Simulation summary

Compound & Space group & Functional & Remark & Formation energy per atom [eV/atom] & measured \\
\hline
ScGa$_2$InN$_4$ & Pmm2 & RPA@r2SCAN & - & -0.67 & - \\
MgSnTe$_2$ & P4/nmm & DFT-PBEsol & - & -0.54 & - \\
9R-BaGeO3 & R-3m & DFT-PBEsol & - & -2.30 & - \\
MnPt$_4$Zn$_3$ & Pmmm & hybrid DFT (HSE06) & - & -0.75 & - \\
In$_8$N$_7$Sb & P$\bar{4}$m2 & r2SCAN+SOC & - & 0.07 & - \\
HfFe$_4$Ag & F$\bar{4}$3m & optB88-vdW & doubtful: it includes the strain energy of another functional's geometry & -0.07 & - \\
CrNiCo$_4$Al$_2$ & R$\bar{3}$m & hybrid DFT (HSE06) & doubtful & -0.24 & - \\
Mn4PdPt & Amm2 & MACE-MPA-0 (machine-learned potential) & - & -0.04 & - \\
Sn$_7$S$_2$Se$_2$Te$_3$ & C2/m & DFT (r2SCAN) & - & -0.33 & - \\
HfN & F$\bar{4}$3m & MACE-MPA-0 (machine-learned potential) & - & -1.52 & HfN (B1, Fm-3m): formation enthalpy -88.2 kcal/mol (298 K) \\
Pb$_2$GeO$_4$ & I4/mmm & RPA@r2SCAN & - & -1.43 & - \\
Ca$_2$CrO$_3$Br & P4/nmm & rVV10 & not the ground state & -2.63 & - \\
C6H8P2 & P21/c & r2SCAN+D4 & doubtful: it includes the strain energy of another functional's geometry & 0.00 & - \\
Pt$_5$Cu & Cmmm & vdW-DF2 & doubtful: it includes the strain energy of another functional's geometry & 0.08 & - \\
Mg$_2$SnO$_4$ & Cmc2$_1$ & DFT-PBEsol & - & -2.27 & - \\
PbPt$_2$S$_3$Se$_3$ & Cm & SOGGA & doubtful: it includes the strain energy of another functional's geometry & -0.29 & - \\
MgLi2SiS4 & Aem2 & DFT-PBEsol & - & -1.02 & - \\
ZrTaCoSi$_2$ & I$\bar{4}$m2 & SevenNet-0 (machine-learned potential) & - & -0.60 & - \\
HfMoS2Te2 & P-6m2 & hybrid DFT (HSE06) & doubtful: it includes the strain energy of another functional's geometry & -0.63 & - \\
NbMnSb & P4/nmm & r2SCAN+rVV10 & doubtful: it includes the strain energy of another functional's geometry & 0.03 & - \\
tetragonal scheelite BiVO$_4$ & - & WC & doubtful: it includes the strain energy of another functional's geometry & -2.01 & - \\
HfTiZr$_2$O$_2$ & P1 & DFT (r2SCAN) & - & -1.88 & - \\
Cr$_2$C & Pnnm & r2SCAN-L & doubtful: it includes the strain energy of another functional's geometry & -0.06 & - \\
Zr$_2$Pd$_2$InAs & I$\bar{4}$2d & WC & doubtful: it includes the strain energy of another functional's geometry & -0.75 & - \\